First-principles data

KP$_{4}$N$_{7}$ (space group Pmn2$_{1}$) by hybrid DFT (HSE06) -> calculated bandgap energy 5.65 eV
BiGaSe3 (space group Ama2) by GW (G₀W₀@r²SCAN) -> calculated bandgap energy 2.18 eV
LaPt$_{2}$Al$_{2}$ (space group I4/mmm) by DFT (r2SCAN) -> calculated bandgap energy 0.00 eV
Ba$_{2}$AgUS$_{5}$ (space group Cmc2$_{1}$) by hybrid DFT (HSE06) -> calculated bandgap energy 1.43 eV
K3In(AsO4)2 (space group C2/m) by hybrid DFT (HSE06) -> calculated bandgap energy 4.62 eV
SrCu6Ga4 (space group P-6m2) by DFT (r2SCAN) -> calculated bandgap energy 0.00 eV
BaNiCo$_{2}$F$_{8}$ (space group P-1) by hybrid DFT (HSE06) -> calculated bandgap energy 4.84 eV
RbNa$_{2}$PtF$_{8}$ (space group P2/m) by hybrid DFT (HSE06) -> calculated bandgap energy 2.49 eV
C13H19NO3 (space group P21) by hybrid DFT (HSE06) -> calculated bandgap energy 4.52 eV
beta-CsSb (space group P2$_{1}$/c) by hybrid DFT (HSE06) -> calculated bandgap energy 1.06 eV; vs experiment: CsSb (P212121): band gap = 0.8 eV
Na2LiIrO4 (space group P2/m) by hybrid DFT (HSE06) -> calculated bandgap energy 2.14 eV
PbIn$_{2}$ThTe$_{4}$ (space group P2/m) by r²SCAN+rVV10 -> calculated bandgap energy 0.50 eV
Ag$_{2}$SnGeBr$_{6}$ (space group R3) by hybrid DFT (HSE06) -> calculated bandgap energy 2.95 eV
TlVF$_{4}$ (space group P2$_{1}$/m) by hybrid DFT (HSE06) -> calculated bandgap energy 3.53 eV
CaAuF$_{4}$ (space group I4/mcm) by hybrid DFT (HSE06) -> calculated bandgap energy 3.09 eV
CaY$_{2}$Si$_{6}$ (space group P6/mmm) by DFT (r2SCAN) -> calculated bandgap energy 0.00 eV
ordered Cs$_{0.6}$Rb$_{0.4}$H (space group C2/m) by hybrid DFT (HSE06) -> calculated bandgap energy 3.26 eV
Sc$_{2}$ZrPd$_{3}$ (space group P4/mmm) by DFT (r2SCAN) -> calculated bandgap energy 0.00 eV
K$_{2}$HgNpS$_{4}$ (space group P2/m) by r²SCAN+rVV10 -> calculated bandgap energy 0.68 eV
Fe$_{2}$Pd$_{9}$Ag (space group P4/mmm) by DFT (r2SCAN) -> calculated bandgap energy 0.00 eV
Sr2ZnNpO6 (space group C2/m) by DFT (r2SCAN) -> calculated bandgap energy 2.32 eV
ordered Mg$_{2}$Ge$_{0.5}$Si$_{0.5}$ (space group R-3m) by hybrid DFT (HSE06) -> calculated bandgap energy 0.53 eV
LiH$_{2}$PO$_{2}$ (space group C2/m) by r²SCAN+rVV10 -> calculated bandgap energy 5.63 eV
TlInPaBr$_{6}$ (space group P-31c) by hybrid DFT (HSE06) -> calculated bandgap energy 3.31 eV